First-principles data

crystal  space group  case  functional  remark  result
Ca2AuAl7  P-4m2  -  MACE-MPA-0 (machine-learned potential)  -  lowest q = 0 optical phonon frequency ν_opt (minus sign if imaginary) 50.11 1/cm
LiScSeTe  P3m1  -  DFT-HSE06  -  calculated lowest direct bandgap 2.383 eV
NaO3  P21  +1% uniaxial strain along [001], other dimensions held  DFT (LDA)  -  average DOS within approximately ±0.2 eV of the Fermi level 1.141 states/eV per atom
Br3CdCl3RbSb  P1  -  r²SCAN+SOC  -  formation energy -1.3 eV per atom
IKO6Sr2  R-3  -1.5% isotropic strain within the (11-20) plane  DFT-HSE06  -  calculated electronic band gap 4.8 eV
RbTlCuAuI4  C2  -  DFT-r2SCAN  -  hole effective mass m_h* harmonically averaged over directions 2.289 mₑ; highest phonon frequency at q = 0 for the cell used in the calculation 241.6 1/cm
V6AlSn  Amm2  -  DFT-PBEsol  -  formation energy -0.1 eV per atom
LaN  P63/mmc  -  revPBE0  -  calculated electronic band gap 2.0 eV
F6PdTl2  Fm-3m  [110] axis strained uniaxially by -2.25%  DFT-r2SCAN  doubtful: two programs disagree under PBEsol  total (electronic + ionic) dielectric constant 12
Cu2Ge4Sb5As  Cm  -  HSEsol+SOC  -  average DOS within approximately ±0.4 eV of the Fermi level 0.075 states/eV per atom
MgGe2O5  Cmcm  -  DFT (LDA)  -  hole effective mass m_h* harmonically averaged over directions 2.160 mₑ
GaNb2Ta  P4/mmm  -  DFT-PBEsol  -  second-order elastic constant C13 125.6 GPa; second-order elastic constant C33 305.6 GPa; second-order elastic constant C44 81.15 GPa; unscreened plasma energy averaged over polarisation directions 3.892 eV; ab-plane unscreened plasma frequency 3.636 eV; free-carrier plasma energy in the c direction 4.358 eV
AsCaMn2N  Cmcm  -  DFT-r2SCAN  -  calculated electronic band gap 0.6 eV
scandium oxysulfide  P-3m1  [0001] axis strained uniaxially by -4.5%  DFT-r2SCAN  -  calculated electronic band gap 2.7 eV
Zr2Ti2C3  R-3m  -  DFT-PBEsol  -  atomic volume 13 Å^3/atom
Al3PAsSb  P3m1  +0.8% biaxial strain in the (11-20) plane  PET-OMat-S (machine-learned potential)  -  κ_l,avg (300 K) 24.44 W/(m K); basal-plane (⊥ c) lattice thermal conductivity at T = 300 K 28.40 W/(m K); c-axis lattice thermal conductivity at 300 K 16.52 W/(m K); orientation-averaged phonon thermal conductivity at 300 K for isotopically pure material 24.74 W/(m K)
Be3Zn5S8  P3m1  -  HSE06+BSE  -  refractive index at 589 nm including excitonic effects 2.460
Ca2MgSi3  R-3m  -  AM05  -  atomic volume 19 Å^3/atom
AgCl6Ta  R-3  +0.75% isotropic strain within the (0001) plane  DFT-PBEsol  -  calculated electronic band gap 1.9 eV
CsFr2H3  I4/mmm  -  LDA+SOC  -  Debye characteristic temperature from elastic data 129.8 K
BiO4Sc  Cmmm  -  DFT (LDA)  -  calculated electronic band gap 0.0 eV
SrSnV2O8  P-3m1  -1.5% biaxial strain in the (11-20) plane  DFT-PBEsol  -  lowest q = 0 optical phonon frequency ν_opt (minus sign if imaginary) -59.65 1/cm; average high-frequency dielectric constant 3.716; long-wavelength refractive index n_∞ averaged over polarisation directions 1.928
B4NbTi  P6/mmm  in the ZrTiB4 lattice  DFT-PBEsol  -  electrical resistivity at 300 K 7 uOhm cm
CuNbNi6  Cmmm  -3% biaxial strain in (001), no Poisson relaxation  r²SCAN+SOC  -  average DOS within approximately ±0.2 eV of the Fermi level 0.897 states/eV per atom; E_strain 33.96 meV per atom; mean biaxial stress (tension positive) -17.42 GPa